intermetallic Ni$_{11}$Ir (P4/mmm, No. 123); r2SCAN meta-GGA; average volume per atom 10.9 A^3/atom
LiCd$_2$InTe$_4$ (lithium cadmium indium telluride) (Pmn2$_1$, No. 31); HSE06 hybrid DFT; average volume per atom 34.3 A^3/atom
lithium vanadium pyrophosphate (C2, No. 5); r2SCAN+U; average volume per atom 10.6 A^3/atom
Zn$_3$O$_2$Se (P$\bar{6}$2m, No. 189); r2SCAN+rVV10; average volume per atom 16.3 A^3/atom
Cd$_8$O$_7$Te (Fm$\bar{3}$m, No. 225); r2SCAN meta-GGA; average volume per atom 14.8 A^3/atom
NpPd$_2$Sb (neptunium palladium antimonide) (P4/mmm, No. 123); r2SCAN+rVV10; average volume per atom 20.4 A^3/atom
Tl$_3$FeI$_5$ (thallium iron iodide) (P2$_1$/m, No. 11); r2SCAN+U+rVV10; average volume per atom 37.0 A^3/atom
Co$_2$Sb$_2$O$_5$ (C2/c, No. 15); r2SCAN+U+rVV10; average volume per atom 13.2 A^3/atom
intermetallic Ti$_2$Mn$_3$Fe (P6$_3$/mmc, No. 194); r2SCAN meta-GGA; average volume per atom 13.2 A^3/atom
ScNiAs (Pnma); r2SCAN+rVV10; average volume per atom 15.0 A^3/atom
KTcO$_3$ (potassium technetium oxide) (Pm$\bar{3}$m, No. 221); r2SCAN meta-GGA; average volume per atom 11.7 A^3/atom
TcClF3 (P21/c); r2SCAN+rVV10; average volume per atom 16.8 A^3/atom
Br$_3$F$_5$ (Cm, No. 8); r2SCAN+rVV10; average volume per atom 17.7 A^3/atom
Mg$_6$Ga$_2$O$_9$ (magnesium gallium oxide) (R$\bar{3}$m, No. 166); r2SCAN meta-GGA; average volume per atom 10.1 A^3/atom
ZnRuF$_7$ (zinc ruthenium fluoride) (P$\bar{3}$, No. 147); r2SCAN+rVV10; average volume per atom 12.5 A^3/atom
calcium ferrite-type NaCrTiO$_4$; r2SCAN+U; average volume per atom 10.2 A^3/atom
Ag$_2$TeO$_2$ (P2$_1$/c, No. 14); r2SCAN+rVV10; average volume per atom 15.9 A^3/atom
RbK2NaRu2O8 (P21/c); r2SCAN meta-GGA; average volume per atom 15.4 A^3/atom
Sn$_3$NbTe$_5$ (tin niobium telluride) (P1, No. 1); r2SCAN+rVV10; average volume per atom 30.6 A^3/atom
Mo$_7$B$_2$ (molybdenum boride) (P2$_1$/m, No. 11); r2SCAN meta-GGA; average volume per atom 13.4 A^3/atom
Ga$_4$Si (gallium silicide) (P2/c, No. 13); r2SCAN meta-GGA; average volume per atom 19.5 A^3/atom
Rb$_2$K$_2$ZrPo$_4$ (P2$_1$/c, No. 14); r2SCAN meta-GGA; average volume per atom 47.4 A^3/atom
Ca$_2$La$_2$O$_5$ (calcium lanthanum oxide) (P$\bar{1}$, No. 2); r2SCAN meta-GGA; average volume per atom 15.7 A^3/atom
ZnGa$_2$TiO$_6$ (zinc gallium titanium oxide) (Cm, No. 8); r2SCAN meta-GGA; average volume per atom 10.4 A^3/atom